| formula | symmetry | case | functional | N(E) within ~0.4 eV of EF [states/eV per atom] |
|---|---|---|---|---|
| BaMg2Si2 | I4/mmm | Y substituting for Ba, 1 in 5 | r2SCAN+SOC | 0.321 |